Co2TiZrGe2 (space group No. 8) | PET-OMat-S (machine-learned potential) | mixing energy relative to TiCoGe and ZrCoGe in the P63mc structure: -3.291 meV per atom